Calculated properties

wurtzite ZnS alloyed with Ca at 8.33% of the cation sites, zero pressure, one Zn44Ca4S48 SQS
functional: r²SCAN+rVV10
remark: not checked against measurements
static k value perpendicular to the c-axis at fixed strain: 8.24
low-frequency dielectric constant for E ∥ c, clamped cell: 9.10
ordinary component of the high-frequency dielectric tensor, E ⊥ c: 5.27
high-frequency relative permittivity ε_∞ along c: 5.37

ZnO (wurtzite), Y content 12.5% of cation sites, compensating cation vacancies 6.25% of cation sites, zero pressure, one Zn39Y6O48 SQS
functional: r2SCAN meta-GGA
remark: not checked against measurements
static k value perpendicular to the c-axis at fixed strain: 11.38
low-frequency dielectric constant for E ∥ c, clamped cell: 10.98